zirconolite (CaZrTi2O7) (C2/c): calculated and measured properties

Formation energy
- calculated, DFT-r2SCAN: -3.498 eV/atom
- measured: -3713.8 kJ/mol, or -3.4992 eV/atom (formation enthalpy, zirconolite, 298.15 K, oxide melt solution calorimetry)